DFT results

compound & case & functional & remark & Ge 3d5/2 core-level binding energy (CLBE, from the surface's pre-adsorption vacuum level, aligned to one measured peak) [eV] & Ge 3d5/2 binding energy shift relative to the substrate peak [eV] \\
\hline
unpassivated germanium (100) in the p(2×2) tilted-dimer structure & surface Ge atom (bonded to 3 Ge, and to C of the adsorbate; 0.4 Å below the adsorbate-free surface's top heavy atom) beside reacted AlEt3 (split into C4H10Al (on Ge) and C2H5 (on Ge)), surface concentration Γ = 0.78 nm⁻² & HSE06 ΔSCF on r2SCAN+rVV10 geometries & its lab check passed, but had no case like this; a 3p hole stands in for the 3d one; other products may be lower & 33.75 & -0.07 \\